Simulation summary

[DFT (r2SCAN)] Hg2ZnS3 in P3m1, #156: highest longitudinal-optic (LO) polar mode frequency = 327 cm⁻¹
[DFT (r2SCAN)] bertrandite Be4Si2O7(OH)2: single-axis rms displacement u_rms (Be, 298 K) = 0.073 Å, single-axis rms displacement u_rms (H, 298 K) = 0.157 Å, single-axis rms displacement u_rms (Si, 298 K) = 0.058 Å, single-axis rms displacement u_rms (O, 298 K) = 0.076 Å